Calculated properties

With G0W0@r2SCAN, we obtain for CaZn2P2 (P-3m1) a N$_v$*K* (holes, G_0W_0) of 1.2, a G₀W₀ quasiparticle hole mass in the direction of smallest mass of 0.38 mₑ, a G0W0 hole effective mass along the heaviest direction of 0.70 mₑ, an assured hole complexity factor (G0W0) of 1.2 and an assured hole DOS mass m$_{dh}$ from single-shot GW of 0.52 mₑ.
Calculations on Pb2CrO5 (C2/m) with G0W0@r2SCAN yield a N$_v$*K* (holes, G_0W_0) of 2.7, a G₀W₀ quasiparticle hole mass in the direction of smallest mass of 1.50 mₑ, an assured hole complexity factor (G0W0) of 2.7 and an assured hole DOS mass m$_{dh}$ from single-shot GW of 4.47 mₑ.
Calculations on Cd4ZnTe5 (R3m) with G0W0@r2SCAN yield a N$_v$*K* (holes, G_0W_0) of 1.0, a G₀W₀ quasiparticle hole mass in the direction of smallest mass of 0.39 mₑ, a G0W0 hole effective mass along the heaviest direction of 1.33 mₑ, an assured hole complexity factor (G0W0) of 1.0 and an assured hole DOS mass m$_{dh}$ from single-shot GW of 0.51 mₑ.
With G0W0@r2SCAN, we obtain for AgV3O8 (P21/m) a N$_v$*K* (holes, G_0W_0) of 2.0, a G₀W₀ quasiparticle hole mass in the direction of smallest mass of 3.61 mₑ, a G0W0 hole effective mass along the heaviest direction of 39.1 mₑ, an assured hole complexity factor (G0W0) of 1.6 and an assured hole DOS mass m$_{dh}$ from single-shot GW of 7.69 mₑ.
Calculations on Pb$_2$MoO$_5$ (C2/m) with G0W0@r2SCAN yield a N$_v$*K* (holes, G_0W_0) of 2.4, a G₀W₀ quasiparticle hole mass in the direction of smallest mass of 1.59 mₑ, a G0W0 hole effective mass along the heaviest direction of 38.44 mₑ, an assured hole complexity factor (G0W0) of 2.4 and an assured hole DOS mass m$_{dh}$ from single-shot GW of 4.51 mₑ.
Calculations on LiSrAs (Pnma) with G0W0@r2SCAN yield a N$_v$*K* (holes, G_0W_0) of 0.9, a G₀W₀ quasiparticle hole mass in the direction of smallest mass of 0.34 mₑ, a G0W0 hole effective mass along the heaviest direction of 0.79 mₑ, an assured hole complexity factor (G0W0) of 0.9 and an assured hole DOS mass m$_{dh}$ from single-shot GW of 0.47 mₑ.
With G0W0@r2SCAN, we obtain for Ba$_3$Ga$_3$NbSi$_2$O$_{14}$ (P321) a N$_v$*K* (holes, G_0W_0) of 1.9, a G₀W₀ quasiparticle hole mass in the direction of smallest mass of 1.62 mₑ, a G0W0 hole effective mass along the heaviest direction of 19.89 mₑ, an assured hole complexity factor (G0W0) of 1.9 and an assured hole DOS mass m$_{dh}$ from single-shot GW of 5.47 mₑ.
Calculations on BaS3 (P-421m) with G0W0@r2SCAN yield a N$_v$*K* (holes, G_0W_0) of 0.9, a G₀W₀ quasiparticle hole mass in the direction of smallest mass of 1.43 mₑ, a G0W0 hole effective mass along the heaviest direction of 1.91 mₑ, an assured hole complexity factor (G0W0) of 0.9 and an assured hole DOS mass m$_{dh}$ from single-shot GW of 1.64 mₑ.
With G0W0@r2SCAN, we obtain for Li$_2$HgSnSe$_4$ (I-42m) a N$_v$*K* (holes, G_0W_0) of 0.9, a G₀W₀ quasiparticle hole mass in the direction of smallest mass of 0.85 mₑ, a G0W0 hole effective mass along the heaviest direction of 1.19 mₑ, an assured hole complexity factor (G0W0) of 0.9 and an assured hole DOS mass m$_{dh}$ from single-shot GW of 0.90 mₑ.
With G0W0@r2SCAN, we obtain for BaTe3 (P-421m) a N$_v$*K* (holes, G_0W_0) of 3.5, a G₀W₀ quasiparticle hole mass in the direction of smallest mass of 1.67 mₑ, a G0W0 hole effective mass along the heaviest direction of 2.17 mₑ, an assured hole complexity factor (G0W0) of 1.4 and an assured hole DOS mass m$_{dh}$ from single-shot GW of 2.59 mₑ.
With G0W0@r2SCAN, we obtain for Sr$_2$CdSbP (Cmc2$_1$) a N$_v$*K* (holes, G_0W_0) of 1.5, a G₀W₀ quasiparticle hole mass in the direction of smallest mass of 0.24 mₑ, a G0W0 hole effective mass along the heaviest direction of 2.00 mₑ, an assured hole complexity factor (G0W0) of 1.5 and an assured hole DOS mass m$_{dh}$ from single-shot GW of 0.71 mₑ.
Calculations on AgIn$_2$AsTe$_2$ (I-4m2) with G0W0@r2SCAN yield a N$_v$*K* (holes, G_0W_0) of 0.6, a G₀W₀ quasiparticle hole mass in the direction of smallest mass of 0.33 mₑ, a G0W0 hole effective mass along the heaviest direction of 0.58 mₑ, an assured hole complexity factor (G0W0) of 0.6 and an assured hole DOS mass m$_{dh}$ from single-shot GW of 0.27 mₑ.
Calculations on Cd$_3$Te$_2$Se (Cc) with G0W0@r2SCAN yield a N$_v$*K* (holes, G_0W_0) of 1.3, a G₀W₀ quasiparticle hole mass in the direction of smallest mass of 0.42 mₑ, a G0W0 hole effective mass along the heaviest direction of 0.63 mₑ, an assured hole complexity factor (G0W0) of 1.3 and an assured hole DOS mass m$_{dh}$ from single-shot GW of 0.62 mₑ.
Calculations on Cd4ZnS5 (R3m) with G0W0@r2SCAN yield a N$_v$*K* (holes, G_0W_0) of 1.1, a G₀W₀ quasiparticle hole mass in the direction of smallest mass of 0.85 mₑ, a G0W0 hole effective mass along the heaviest direction of 3.85 mₑ, an assured hole complexity factor (G0W0) of 1.1 and an assured hole DOS mass m$_{dh}$ from single-shot GW of 1.23 mₑ.
With G0W0@r2SCAN, we obtain for CdHfO$_3$ (Pnma) a N$_v$*K* (holes, G_0W_0) of 3.5, a G₀W₀ quasiparticle hole mass in the direction of smallest mass of 3.44 mₑ, a G0W0 hole effective mass along the heaviest direction of 4.83 mₑ, an assured hole complexity factor (G0W0) of 3.3 and an assured hole DOS mass m$_{dh}$ from single-shot GW of 7.10 mₑ.
With G0W0@r2SCAN, we obtain for Aurivillius-phase CaBi$_2$Ta$_2$O$_9$ (Cmc2$_1$) a N$_v$*K* (holes, G_0W_0) of 1.8, a G₀W₀ quasiparticle hole mass in the direction of smallest mass of 3.49 mₑ, a G0W0 hole effective mass along the heaviest direction of 11.06 mₑ, an assured hole complexity factor (G0W0) of 0.5 and an assured hole DOS mass m$_{dh}$ from single-shot GW of 5.50 mₑ.